First-principles data

At the r2SCAN meta-GGA level, TiPd8Al2 (Immm) shows a nearest-neighbour Pd–Al distance of 2.53 Å and a nearest-neighbour Ti–Pd distance of 2.64 Å.
At the r2SCAN meta-GGA level, Ti2O(AsO4)2·H2O (C2) shows a nearest-neighbour H–O distance of 0.98 Å, a nearest-neighbour As–O distance of 1.68 Å and a nearest-neighbour Ti–O distance of 1.79 Å.
According to r2SCAN+rVV10, TlOH (P2_1) has a nearest-neighbour O–H distance of 0.97 Å and a nearest-neighbour Tl–O distance of 2.44 Å.
According to r2SCAN+U, AlTiV2O6 (R3) has a nearest-neighbour Al–O distance of 1.85 Å, a nearest-neighbour Ti–O distance of 1.92 Å and a nearest-neighbour V–O distance of 2.00 Å.
According to r2SCAN meta-GGA, NiSi (C2/m) has a nearest-neighbour Ni–Si distance of 2.28 Å.
According to r2SCAN+rVV10, TaMo2Te2Se4 (P3m1) has a nearest-neighbour Mo–Se distance of 2.55 Å and a nearest-neighbour Ta–Te distance of 2.78 Å.
At the r2SCAN meta-GGA level, MgRhCuGa (Pmmm) shows a nearest-neighbour Mg–Cu distance of 2.61 Å and a nearest-neighbour Rh–Ga distance of 2.61 Å.
At the r2SCAN meta-GGA level, La3Ni7Ga2 (R-3m) shows a nearest-neighbour Ni–Ga distance of 2.42 Å, a first-neighbor distance r(Ni–Ni) of 2.51 Å, a nearest-neighbour La–Ga distance of 3.03 Å and a nearest-neighbour La–Ni distance of 3.03 Å.
According to r2SCAN meta-GGA, Ni2PtSi2 (P4/mbm) has a nearest-neighbour Ni–Si distance of 2.35 Å and a nearest-neighbour Pt–Si distance of 2.47 Å.
According to r2SCAN meta-GGA, Ca5Al4 (C2/m) has a first-neighbor distance r(Al–Al) of 2.59 Å and a nearest-neighbour Ca–Al distance of 3.23 Å.
According to r2SCAN meta-GGA, Pd3ScO6 (Cmmm) has a nearest-neighbour Pd–O distance of 1.96 Å and a nearest-neighbour Sc–O distance of 2.19 Å.
At the r2SCAN meta-GGA level, Y3Pd2Ge4 (C2/m) shows a nearest-neighbour Pd–Ge distance of 2.42 Å, a nearest-neighbour Y–Pd distance of 3.08 Å and a nearest-neighbour Y–Ge distance of 3.12 Å.
According to r2SCAN meta-GGA, Ca3AuSi3 (C2/m) has a first-neighbor distance r(Si–Si) of 2.33 Å, a nearest-neighbour Au–Si distance of 2.54 Å, a nearest-neighbour Ca–Si distance of 3.06 Å and a nearest-neighbour Ca–Au distance of 3.09 Å.
At the r2SCAN meta-GGA level, CdH2P2O7 (C2/c) shows a nearest-neighbour H–O distance of 1.01 Å, a nearest-neighbour P–O distance of 1.48 Å and a nearest-neighbour Cd–O distance of 2.19 Å.
At the r2SCAN+rVV10 level, SrLaAuSe3 (P2_1/m) shows a nearest-neighbour Au–Se distance of 2.63 Å, a nearest-neighbour La–Se distance of 2.98 Å and a nearest-neighbour Sr–Se distance of 3.13 Å.
At the r2SCAN meta-GGA level, TiMoGaC (P-3m1) shows a nearest-neighbour Mo–C distance of 2.11 Å, a nearest-neighbour Ti–C distance of 2.11 Å and a nearest-neighbour Mo–Ga distance of 2.75 Å.